Computed values

With PET-MAD-S 1.6 (machine-learned potential), we obtain for AlBi3Ga3P (Cm) a volume of 28.9 A^3/atom. Calculations on SiGe5N8 (Pm) (+1% biaxial strain in the (001) plane) with vdW-DF2 yield an effective mass of electrons of 0.29 m₀. With PET-OMAD-S (machine-learned potential), we obtain for C3GeSi3Sn (Cm) (+0.75% biaxial strain in the (001) plane) an E(ε) − E(0) of 1.287 meV/atom and a mean in-plane normal stress in the tension-positive convention of 2.006 GPa. Calculations on C2DyGd2Ni7 (P6_3/mmc) with PBE+U yield a unit-cell parameter a of 5.141 Å and a lattice constant c of 13.97 Å.